| formula | space group | system | functional | remark | solution energy E_sol (elemental solute reference) [eV] |
|---|---|---|---|---|---|
| Zr2Ga3 | Fdd2, No. 43 | Si in dilute solid solution | r²SCAN | it replaces Ga; with a chemical potential of -0.53 eV for the replaced atom | -0.76 |
| Ti3Cu3O | Fd-3m, No. 227 | In in dilute solid solution | r²SCAN | it replaces Cu; with a chemical potential of -0.02 eV for the replaced atom | 0.04 |
| Ni2B (dinickel boride) | I4/mcm, No. 140 | Si in dilute solid solution | r²SCAN | it replaces B; with a chemical potential of -0.66 eV for the replaced atom | -0.52 |
| Ni3PtSi4 | P21/m, No. 11 | W in dilute solid solution | r²SCAN | it replaces Pt; with a chemical potential of -1.3 eV for the replaced atom | 0.61 |